| Formula | Space group | Case | Theory | Remark | Result |
|---|---|---|---|---|---|
| HfIn3N4 | Pm-3m | +1.6% biaxial strain in the (110) plane | MACE-MPA-0 (machine-learned potential) | - | energy relative to the unstrained cell 5.416 meV/atom; mean in-plane stress, positive in tension 4.122 GPa |
| Pb2MgSSe2 | Imm2, #44 | uniaxially strained by +1.5% along [100] | optB88-vdW | - | theoretical band gap 0.9 eV |
| ZrAg5Ga | P4/mmm, #123 | - | GGA-PBEsol | - | theoretical band gap 0.0 eV |
| BeCdSi2As4 | I-4, #82 | uniaxially strained by -0.75% along [001] | PET-OMAD-S (machine-learned potential) | without LO-TO splitting | highest zone-center phonon 489 cm⁻¹ |
| LiLa2CuO2Se2 | P-4m2 | - | MACE-MPA-0 (machine-learned potential) | - | shear modulus (Hill average) 35.14 GPa; Young's modulus (Hill average) 90.21 GPa; elastic constant C11 146.2 GPa; elastic constant C12 40.95 GPa; elastic constant C13 47.13 GPa; elastic constant C33 82.29 GPa |
| SrLaAg2Ga2 | P-3m1, #164 | - | HSE | doubtful: it relaxed to a cell whose proportions differ from the given one's by over 8% | lowest optical phonon at the zone centre (negative if imaginary) 72.36 cm⁻¹ |
| LuWF6 | Fm-3m, #225 | - | HSE | - | formation energy -2.8 eV per atom |
| Ba2La2O2Se2S | C2/m, #12 | - | r²SCAN | - | electron effective mass 0.70 electron masses |
| TlGa4AlP6 | P3m1, #156 | - | PET-OMat-S (machine-learned potential) | - | bulk modulus 70 GPa |
| Zr3TaC | Pm-3m | - | SevenNet-l3i5 (machine-learned potential) | - | longitudinal speed of sound in a polycrystal 5.064 km/s; transverse speed of sound in a polycrystal 2.454 km/s; elastic Debye temperature 304.9 K |
| Ga3AlAsSb3 | P3m1, #156 | uniaxially strained by -2% along [11-20] | LDA | - | density of states within about 0.2 eV of the Fermi level 0.037 states/eV per atom; energy relative to the unstrained cell 3.081 meV/atom; uniaxial stress, positive in tension -1.909 GPa |
| Cu2ZnGeTeS3 | Cm, #8 | - | HISS | - | theoretical band gap 1.5 eV |
| HfCl4 | I41/amd, #141 | - | GGA-PBEsol | - | highest zone-centre vibration of the computed cell 354.0 cm⁻¹ |
| NaIrF6 | R-3m, #166 | - | SevenNet-0 (machine-learned potential) | - | formation energy -1.8 eV per atom |
| CsVOBr2Cl2 | C2, #5 | - | GGA-PBEsol | - | formation energy -1.6 eV per atom |
| Li3AuSe2 | R-3c, #167 | - | GGA-PBEsol | - | volume 19 Å³ per atom |
| D019 WIr3 | - | - | AM05 | - | formation energy -0.4 eV per atom |
| Lu3CuO6 | P-1, #2 | uniaxially strained by +3% along [100] | MACE-MPA-0 (machine-learned potential) | - | energy relative to the unstrained cell 5.242 meV/atom; uniaxial stress, positive in tension 4.418 GPa |
| GaSH | P-6m2, #187 | - | LDA | - | density of states within about 0.2 eV of the Fermi level 0.301 states/eV per atom; mean Fermi velocity 7.273 10⁵ m/s |
| Hf2Zr2C | P-3m1, #164 | - | GGA-PBEsol | - | density of states within about 0.2 eV of the Fermi level 0.666 states/eV per atom; shear modulus (Hill average) 63.11 GPa; Young's modulus (Hill average) 161.5 GPa; elastic constant C11 242.8 GPa; elastic constant C12 74.40 GPa; elastic constant C13 63.48 GPa |
| GaAl3AsSb3 | P3m1 | -1.2% uniaxial strain along [0001] | PBEsol+D3(BJ) | without LO-TO splitting | highest zone-center phonon 365 cm⁻¹ |
| Zn2PbGeP4 | I-4, #82 | - | r²SCAN | doubtful | electron effective mass 0.34 electron masses |
| Sr4SnP | P4/mmm, #123 | - | r²SCAN | - | lattice constant a 5.392 Å; lattice constant c 7.644 Å; density 3.736 g/cm³; mean distance to the nearest neighbour 3.263 Å |
| Tl4CuAg3S4 | I-42m, #121 | - | WC | doubtful: it includes the strain energy of another functional's geometry | formation energy -0.2 eV per atom |